DFT results

interstitial H in amorphous In-Sn oxide (In:Sn = 5:1), 155-atom sample no. 3 by HSE06 (relaxed in HSE06) (remark: a learned potential made the glass; the activation energy is too high, to judge by measurements on In-Ga-Zn oxides) -> long-range diffusion barrier relative to the most stable site, q = +1 1.40 eV